Simulation summary

| Formula | System | Method | Remark | Result |
|---|---|---|---|---|
| HfCl4 adsorbed on fluorinated bixbyite Y2O3(111), with 3.1 bridging F per nm² | coverage 0.52 per nm², intact | RPBE-D3//r2SCAN+rVV10 | not checked against measurements; partly dissociated, with a bond stretched by over 18% | adsorption energy (negative if bound) -2.17 eV |
| SiMe3(NMe2) adsorbed on amorphous SiO2 with 4.1 OH per nm² | associative (non-dissociative) adsorption at 0.69 nm⁻² | CCSD(T)-corrected RPA+rSE//r2SCAN+rVV10 | not checked against measurements; one small patch, and a learned potential made the glass; the surface is metastable, as it has a lower form | adsorption energy (negative if bound) -0.94 eV |
| N$_{2}$ adsorbed on N-precovered Rh(111) with 6.0 N atoms per nm² | 1.01 nm² of surface per periodic cell | r2SCAN+rVV10//rev-vdW-DF2 | the same calculation in rev-vdW-DF2 missed its lab check on clean surfaces; the layer has a lower arrangement that the search missed; the slab's lower magnetic state isn't used | adsorption energy (negative if bound) -0.71 eV; change in adsorption energy from the clean surface (positive if weaker) 0.05 eV |
| CH$_{2}$ adsorbed on hydroxylated α-Al$_{2}$O$_{3}$(0001) with 15.3 × 10¹⁴ bridging OH per cm² | associative (non-dissociative) adsorption at 0.73 nm⁻² | RPBE-D3//r2SCAN+rVV10 | not checked against measurements; at best metastable, as a reacted form is lower in r2SCAN+rVV10 | adsorption energy (negative if bound) -1.51 eV |
| NH3 adsorbed on Ru(0001) precovered with 1.9 (Cp) per nm² | 1.59 nm² cell | rev-vdW-DF2 | this method missed its lab check on clean surfaces | adsorption energy (negative if bound) -0.82 eV |
| chd adsorbed on Si-terminated C49-TiSi2(021) (axes a < c < b) | chd: 1,3-cyclohexadiene | rev-vdW-DF2 | this method missed its lab check | adsorption energy (negative if bound) -1.38 eV; formation energy (against CH4(g) and H2(g)) 5.17 eV |
| NH$_{3}$* on Si-terminated IrSi(011) (setting with b < a < c) | - | optB88-vdW//rev-vdW-DF2 | the same calculation in rev-vdW-DF2 missed its lab check | adsorption energy (negative if bound) -1.20 eV |
| acetic acid adsorbed on θ-TaN(0001), with a full layer of NH in the places of the next N | coverage 1.12 per nm², intact | rev-vdW-DF2 | not checked against measurements; an idealized termination | adsorption energy (negative if bound) -0.45 eV |